Co3W (P-6m2), Cu at infinite dilution by DFT (r2SCAN) (remark: it replaces W; Another defect let the crystal relax to a form that is 4 meV per atom lower, so the crystal may be unstable, though in a metal so small a gain may come from the sampling of k-points) → solution enthalpy at the solid solubility limit -1.12 eV, solute-induced volume change -5.0 Å³ per solute atom
Ac3Si2S8I (C2/c), N on the S site (N_S), at (0.15, 0.1, 0.85), Wyckoff 8f by r2SCAN+rVV10 with HSE06 band edges (remark: further charges may be stable) → zero-phonon line energy E_ZPL for capture of an electron by the defect with charge 0 3.19 eV, structural relaxation energy after a defect of charge 0 captures an electron 0.83 eV, average vibrational quantum for electron capture by a centre of charge 0 36 meV, Huang–Rhys factor S (lower bound, electron capture, q = 0) 23.2, classical ΔE_b for nonradiative electron capture at charge 0 1.68 eV, vertical emission energy for radiative electron capture by the 0 state 2.36 eV
Sr5Ge2N6 (C2/c), Ge antisite on the N site (Ge_N), at (0.22, 0.07, 0.44), Wyckoff 8f by r2SCAN with HSE06 band edges (remark: further charges may be stable) → emission FWHM at room temperature for hole capture in charge state -1 0.43 eV
Zr2ZnNaF11 (C2/m), neutral Na monovacancy (V_Na), Na-rich chemical potentials by DFT (r2SCAN) → defect formation energy 7.42 eV
In6MgBa2 (10-11) (P-3m1), a half-occupied layer of Mg termination above 2 In by DFT (r2SCAN) → work function 3.81 eV
Ca2Ga1.5Al0.5O5 (Ima2), random mixed crystal by DFT (r2SCAN) → E_form -2.80 eV atom⁻¹
sphalerite ZnSe, Li on the Zn site (Li_Zn) by hybrid DFT (HSE06) (remark: shallow levels aren't counted) → stable charge state for all Fermi levels in the gap -1 e
TiHfO4 (P-1), N on the O site (N_O), on the 2i (0.22, 0.08, 0.88) site by hybrid DFT (HSE06) (remark: further charges may be stable) → E(+3/+1) - E_VBM 1.71 eV, E_CBM - E(+3/+1) 3.24 eV, E(+1/0) - E_VBM 1.92 eV, E_CBM - E(+1/0) 3.04 eV, E(0/-1) - E_VBM 2.18 eV, E_CBM - E(0/-1) 2.78 eV